DFT results

tetragonal BaPbTa2Se6 [P4/mmm] was studied in MACE-MPA-0 (machine-learned potential), where its average volume per atom equals 26.0 A^3/atom.

Within PET-OMat-S (machine-learned potential), monoclinic LaRuPbSi [P21/m] (uniaxially strained by +2% along [010]) is found to have an average volume per atom of 22.9 A^3/atom.

monoclinic Sr2AuBiO6 [C2/m] was studied in HSE06, where its calculated energy gap equals 3.07 eV.

Within LDA, NaIn2Br3 [C2/m] (C2 order with 50% unlike pairs) (remark: doubtful) is found to have a hole effective mass (harmonic mean over directions) of 0.665 m0.

Within M06-2X, tetragonal CuAl2AsSe2 [I-4m2] (using the CuAl2PSe2 cell parameters) is found to have a calculated E_g^dir of 4.502 eV.

tetragonal NbPt8 [I4/mmm] was studied in r2SCAN, where its enthalpy of formation equals -0.42 eV/atom.

Within rev-vdW-DF2, monoclinic ordered BBr1.5I1.5 [Pm] is found to have a calculated E_g^dir of 2.971 eV.

Within PBEsol, monoclinic Co4Ni3Cu [P2/m] (uniaxially strained by +1% along [010]) is found to have a longest Ni–neighbour distance in the first coordination sphere of 2.494 Å and an average lateral strain of -0.278 %.

Within PBEsol, tetragonal Ti3Cr2C2N3 [I4mm] is found to have a lattice parameter a of 2.948 Å, a c of 20.89 Å, a mass density of 5.737 g/cm³, a nearest-neighbor distance averaged over all atoms of 2.055 Å, a min. Ti–1NN distance of 2.064 Å and a longest Ti–neighbour distance in the first coordination sphere of 2.155 Å.

Within PET-OMAD-S (machine-learned potential), monoclinic Y2GaAlN4 [C2/m] (uniaxially strained by -0.5% along [010]) is found to have an average volume per atom of 11.5 A^3/atom.

Ti8Ni [I4/mmm] was studied in r²SCAN+rVV10, where its average volume per atom equals 16.0 A^3/atom.

Within HSE06, orthorhombic Ti5NbIr6 [Immm] is found to have a density of electronic states g(E) within roughly 0.4 eV on either side of the Fermi level of 0.416 states/eV per atom.

Within PET-OMAD-S (machine-learned potential), monoclinic Cs4HClBr2 [P2/m] is found to have a G_Hill of 5.68 GPa, an isotropic Young's modulus in the Voigt–Reuss–Hill (VRH) scheme of 14.68 GPa, a VRH Poisson's ratio of 0.291, a v_L (polycrystal) of 2.303 km s⁻¹, a polycrystalline shear wave velocity of 1.249 km s⁻¹ and a Debye temperature derived from elastic moduli of 119.9 K.

FeNi2Pd2Cu3 [P4mm] was studied in PBEsol+SOC, where its magnetization M equals 0.51 Bohr magnetons per atom.

Within PBE+U, orthorhombic CaNiAl3O7 [Cmme] is found to have an enthalpy of formation of -2.72 eV/atom.

Within HSE06, orthorhombic SrLi2Ni [Cmcm] (remark: without LO-TO splitting) is found to have a highest optical phonon frequency at Γ of 361 cm-1.

trigonal TiMnTe4 [P-3m1] ((0001) in-plane biaxial strain of +3%) was studied in rev-vdW-DF2, where its magnetization M equals 0.46 Bohr magnetons per atom.

CO2-III (P = 4 GPa) was studied in LDA, where its average electron effective mass equals 1.12 m0.

Within PET-MAD-S 1.6 (machine-learned potential), triclinic C14H18Br2At2N2 [P-1] (uniaxially strained by +1.5% along [100]) is found to have an E(ε) − E(0) of 0.106 meV per atom and a uniaxial stress σ (positive in tension) of 0.075 GPa.

orthorhombic Al3PAs2 [Immm] was studied in HSE06, where its calculated energy gap equals 0.00 eV.

orthorhombic CuC2N3 [Pnma] (+2% (001) biaxial strain, out-of-plane dimension fixed) was studied in r2SCAN (remark: doubtful), where its average electron effective mass equals 0.57 m0.

BaCu2S2 [I4/mmm] (+1.8% shear strain between [001] and [100]) was studied in MACE-MPA-0 (machine-learned potential), where its lowest ω_opt(Γ) (< 0 if imaginary) equals 55.57 cm-1.

Within HSE12, trigonal Zn5HgSe3Te3 [P3m1] (P = 1.5 GPa) is found to have an energy at which optical absorption first reaches 10 per micrometre of 3.501 eV, a R at 589 nm of 22.77 %, a refractive index n (λ = 589 nm) of 2.813, an extinction coefficient at 589 nm of 0.175, a refractive index n (λ = 193 nm) of 2.486 and an extinction coefficient at 193 nm of 2.078.

Within r2SCAN, orthorhombic ScPtNiCu [Pmmm] is found to have a density of electronic states g(E) within roughly 0.2 eV on either side of the Fermi level of 0.227 states/eV per atom and an average Fermi velocity of 4.136 10⁵ m/s.